DFT results

According to DD-r2SCAN, the Sn-Zn pair (Sn$_\text{In}$–Zn$_\text{Ga}$) in InGaZnO$_4$ (P2/m) (ordered-cation cell, In site, coordination number 6 (O), d$_{avg}$ = 2.19 Å, M = 1 μB (q = +1), M = 0 μB (q = 0)) (remark: such values missed their lab check) has a vertical emission energy if radiative (electron capture at charge +1) of 1.83 eV, a vertical photoionization energy (electron release from charge 0) of 4.02 eV, a vertical emission energy if radiative (hole capture at charge 0) of 0.06 eV and a vertical photoionization energy (hole release from charge +1) of 2.25 eV.
At the DD-r2SCAN level, C on O's site next to interstitial H in β-Ga2O3 (C2/m) (on the O site with 3 Ga neighbours at a mean 1.91 Å, net spin 0 μB at charge +3 and 1 μB at charge +2, in a metastable form at charge +3) (remark: it has rearranged away from the named sites; one charge is never the lowest (negative U); the host also self-traps holes; such values missed their lab check) shows a vertical emission energy if radiative (hole capture at charge +2) of 0.83 eV and a vertical photoionization energy (hole release from charge +3) of 4.11 eV.
According to DFT-r2SCAN, C at an interstitial site (C$_\text{i}$) in m-ZrO$_2$ (spin-polarized, total moment 0 μB at charge state +4 and 1 μB at charge state +3, not the lowest-energy structure but a metastable one at charge state +3) (remark: one charge is never the lowest (negative U); such energies were too low in their lab check) has a vertical emission energy if radiative (electron capture at charge +4) of 0.52 eV and a vertical photoionization energy (electron release from charge +3) of 3.79 eV.
According to HISS, N on O's site in HfZrO4 (Pc) (on the O site with 2 Hf + 1 Zr neighbours at a mean 2.11 Å, net spin 1 μB at charge +2 and 0 μB at charge +1, in a metastable form at charge +2) (remark: such values missed their lab check) has a vertical emission energy if radiative (electron capture at charge +2) of 2.80 eV and a vertical photoionization energy (electron release from charge +1) of 5.78 eV.
At the DFT-r2SCAN level, the Ga-H pair (Ga$_\text{Si}$–H$_\text{i}$) in 4H-SiC (P6$_3$mc) (at a cubic (k) Si lattice site, total spin moment 1 μB in the -1 charge state and 0 μB in the -2 charge state) (remark: one charge is never the lowest (negative U); the pair isn't bound at some charges; such energies were too low in their lab check) shows a vertical emission energy if radiative (electron capture at charge -1) of 0.69 eV, a vertical photoionization energy (electron release from charge -2) of 1.94 eV, a vertical emission energy if radiative (hole capture at charge -2) of 0.66 eV and a vertical photoionization energy (hole release from charge -1) of 1.92 eV.
According to DFT-HSE06, Cr on La's site in hexagonal La2O3 (P-3m1) (net spin 3 μB at charge 0 and 4 μB at charge -1) (remark: such energies were too low in their lab check) has a vertical emission energy if radiative (electron capture at charge 0) of 0.39 eV and a vertical photoionization energy (electron release from charge -1) of 4.01 eV.
According to DD-r2SCAN, the Ga-vacancy pair (Ga$_\text{In}$–V$_\text{In}$) in bixbyite In$_2$O$_3$ (on In bonded to 6 O at 2.19 Å on average and In bonded to 6 O at 2.19 Å on average, magnetization 1 μB per cell at charge 0 and 0 μB per cell at charge -1) (remark: the host also self-traps holes; such values missed their lab check) has a vertical emission energy if radiative (hole capture at charge -1) of 1.19 eV.
According to DFT-HSE06, Ti-site Pd (Pd$_\text{Ti}$) in rutile TiO$_2$ (spin state with total moment 0 μB for defect charge 0 and 1 μB for defect charge -1) (remark: depends on the cell's size; the host also self-traps holes; such energies were too low in their lab check) has a vertical emission energy if radiative (hole capture at charge -1) of 0.86 eV and a vertical photoionization energy (hole release from charge 0) of 2.81 eV.
According to DD-r2SCAN, the Sn-H pair (Sn$_\text{Hf}$–H$_\text{i}$) in monoclinic HfO$_2$ (P2$_1$/c) (spin-polarized, total moment 1 μB at charge state 0 and 0 μB at charge state -1, not the lowest-energy structure but a metastable one at charge state -1) (remark: one charge is never the lowest (negative U); such values missed their lab check) has a vertical emission energy if radiative (electron capture at charge 0) of 0.78 eV and a vertical photoionization energy (electron release from charge -1) of 3.24 eV.
At the DD-r2SCAN level, Ti-site Co (Co$_\text{Ti}$) in antiferrodistortive SrTiO$_3$ (spin-polarized, total moment 1 μB at charge state 0 and 2 μB at charge state -1, not the lowest-energy structure but a metastable one at charge state -1) (remark: the spin is unsure; a lower electronic state was found; depends on the cell's size; may include a distortion of the host itself; such values missed their lab check) shows a vertical emission energy if radiative (electron capture at charge 0) of 1.20 eV, a vertical photoionization energy (electron release from charge -1) of 3.51 eV, a vertical emission energy if radiative (hole capture at charge -1) of 0.25 eV and a vertical photoionization energy (hole release from charge 0) of 2.56 eV.
According to DFT-HSE06, the Hf-F pair (Hf$_\text{Si}$–F$_\text{i}$) in alpha-quartz SiO$_2$ (spin-polarized, total moment 1 μB at charge state 0 and 0 μB at charge state -1, not the lowest-energy structure but a metastable one at charge state 0) (remark: such energies were too low in their lab check) has a vertical emission energy if radiative (electron capture at charge 0) of 3.81 eV, a vertical photoionization energy (electron release from charge -1) of 7.37 eV, a vertical emission energy if radiative (hole capture at charge -1) of 0.45 eV and a vertical photoionization energy (hole release from charge 0) of 4.01 eV.
At the HISS level, the Ca-S pair (Ca$_\text{Ga}$–S$_\text{N}$) in wurtzite GaN (P6$_3$mc) (spin state with total moment 1 μB for defect charge +1 and 0 μB for defect charge 0) (remark: such values missed their lab check) shows a vertical emission energy if radiative (electron capture at charge +1) of 2.67 eV and a vertical photoionization energy (hole release from charge +1) of 1.39 eV.
According to DD-r2SCAN, Ag at an interstitial site (Ag$_\text{i}$) in sapphire (Al$_2$O$_3$) (spin state with total moment 2 μB for defect charge +3 and 1 μB for defect charge +2) (remark: the same atoms are lower as another defect; such values missed their lab check) has a vertical emission energy if radiative (electron capture at charge +3) of 6.85 eV, a vertical photoionization energy (electron release from charge +2) of 9.42 eV, a vertical emission energy if radiative (hole capture at charge +2) of 0.73 eV and a vertical photoionization energy (hole release from charge +3) of 3.30 eV.
According to DFT-r2SCAN, the N self-interstitial (N$_\text{i}$) in wurtzite AlN (spin state with total moment 1 μB for defect charge 0 and 0 μB for defect charge -1) (remark: such energies were too low in their lab check) has a vertical emission energy if radiative (electron capture at charge 0) of 1.52 eV, a vertical photoionization energy (electron release from charge -1) of 3.93 eV, a vertical emission energy if radiative (hole capture at charge -1) of 0.98 eV and a vertical photoionization energy (hole release from charge 0) of 3.39 eV.
According to HISS, the Zn-Si pair (Zn$_\text{Si}$–Si$_\text{i}$) in diamond cubic Si (Fd$\bar{3}$m) (spin state with total moment 0 μB for defect charge +2 and 1 μB for defect charge +1) (remark: it has rearranged away from the named sites; such values missed their lab check) has a vertical emission energy if radiative (electron capture at charge +2) of 0.88 eV, a vertical photoionization energy (electron release from charge +1) of 0.90 eV, a vertical emission energy if radiative (hole capture at charge +1) of 0.51 eV and a vertical photoionization energy (hole release from charge +2) of 0.54 eV.
At the DD-r2SCAN level, the C-Hf pair (C$_\text{Si}$–Hf$_\text{Si}$) in β-Si$_3$N$_4$ (spin-polarized, total moment 1 μB at charge state +1 and 0 μB at charge state 0, not the lowest-energy structure but a metastable one at charge state +1) (remark: such values missed their lab check) shows a vertical emission energy if radiative (electron capture at charge +1) of 5.16 eV and a vertical photoionization energy (hole release from charge +1) of 1.79 eV.